r2SCAN meta-GGA predicts that an extra S atom in amorphous Ta2N (mean over cells) (remark: not checked against measurements; an unconverged hop may be higher; a learned potential made the glass) has a zero-point correction to the activation energy of permeation (from triplet S2 gas) of 0.03 eV.

r2SCAN meta-GGA predicts that a single H atom inserted into amorphous Ta₅₀C₂₅N₂₅ (averaged over structural models) (remark: not checked against measurements; the chain of hops may not join up in DFT; a cell of the glass isn't fully settled; the settled glass's own saddles weren't calculated, which makes the barrier unsure; a learned potential made the glass) has a zero-point correction to the activation energy of permeation (from H2 gas) of 0.09 eV and a zero-point correction to the activation energy of diffusion of 0.02 eV.